DFT results

According to r2SCAN+rVV10//rev-vdW-DF2, Al(CH3)Cl2 adsorbed on Al/Cu-terminated θ-CuAl2(101) (remark: the same calculation in rev-vdW-DF2 missed its lab check) has an adsorption energy (negative if bound) of -1.63 eV and a formation energy (against Al(s), CH4(g), HCl(g) and H2(g)) of -3.18 eV.
At the rev-vdW-DF2//r2SCAN+rVV10 level, XeF2 adsorbate on a substrate-free WS2 monolayer (undissociated, 0.72 molecules/nm²) (remark: not checked against measurements) shows an adsorption energy (negative if bound) of -0.23 eV.
At the rev-vdW-DF2 level, Si2H6 adsorbed on Si-terminated CoSi2(111) precovered with 2.7 Me-amd per nm² (1.49 nm² cell, Me-amd: N,N'-dimethylacetamidinate) (remark: this method missed its lab check on clean surfaces; the layer has a lower arrangement that the search missed) shows an adsorption energy (negative if bound) of -0.63 eV.
At the rev-vdW-DF2//r2SCAN+rVV10 level, CH3 on the fully Si–H terminated Si(111) surface (undissociated, 0.87 molecules/nm²) (remark: not checked against measurements; at best metastable, as a reacted form is lower in r2SCAN+rVV10; a bond of the surface opens) shows an adsorption energy (negative if bound) of -0.63 eV.
At the optB88-vdW//rev-vdW-DF2 level, AlH3(N(CH3)3) adsorbed on Ru(0001) precovered with 1.3 hfac per nm² (1.59 nm² cell, hfac: hexafluoroacetylacetonate) (remark: the same calculation in rev-vdW-DF2 missed its lab check on clean surfaces; it may split as it lands) shows an adsorption energy (negative if bound) of -4.53 eV.
According to RPBE-D3//r2SCAN+rVV10, CH4 adsorbed on hydroxylated monoclinic ZrO2(-111), with 2.3 terminal OH, 2.3 bridging OH and 2.3 H2O per nm² (coverage 0.75 per nm², intact) (remark: not checked against measurements) has an adsorption energy (negative if bound) of -0.22 eV.
At the r2SCAN+rVV10//rev-vdW-DF2 level, NH3 adsorbed on Rh(111) precovered with 3.0 PF3 per nm² (1.01 nm² cell) (remark: the same calculation in rev-vdW-DF2 missed its lab check on clean surfaces; the slab's lower magnetic state isn't used) shows an adsorption energy (negative if bound) of -1.39 eV and a change in adsorption energy from the clean surface (positive if weaker) of -0.13 eV.
According to r2SCAN+rVV10//rev-vdW-DF2, adsorbed SiCl4 on the mixed Co/Si-terminated (100) surface of CoSi with an ethylcyclopentadienyl (EtCp) precoverage of 1.9 per nm² (1.56 nm² of surface per periodic cell) (remark: the same calculation in rev-vdW-DF2 missed its lab check on clean surfaces; the slab's lower magnetic state isn't used) has an adsorption energy (negative if bound) of -0.60 eV.
At the RPBE-D3//r2SCAN+rVV10 level, SiHMe3 adsorbed on GaN(0001), with OH on three in four of the top Ga atoms and H2O on the rest (undissociated, 0.95 molecules/nm²) (remark: not checked against measurements; the slab has an unscreened polarization field; the surface is metastable, as it has a lower form) shows an adsorption energy (negative if bound) of -0.35 eV.
According to HSE06-D3//r2SCAN+rVV10, NO on bare wurtzite-structured ZnO(10-10) (undissociated, 0.75 molecules/nm²) (remark: not checked against measurements) has an adsorption energy (negative if bound) of -0.40 eV.
At the RPBE//rev-vdW-DF2 level, NiCp(NO) adsorbed on Ni-terminated δ-Ni2Si(100) (axes b < a < c) precovered with 13.4 Si per nm² (1.05 nm² of surface per periodic cell) (remark: the same calculation in rev-vdW-DF2 missed its lab check on clean surfaces; an adsorbed state may be short-lived) shows an adsorption energy (negative if bound) of -1.23 eV.
At the RPBE//rev-vdW-DF2 level, Si2H6 adsorbed on Mo(321) precovered with 3.0 (CH3)3CN per nm² (1.67 nm² cell) (remark: the same calculation in rev-vdW-DF2 missed its lab check on clean surfaces; an adsorbed state may be short-lived; only a state on top of the layer, and a chemisorbed one may have been missed; it may split as it lands; the layer has a lower arrangement that the search missed) shows an adsorption energy (negative if bound) of 0.23 eV.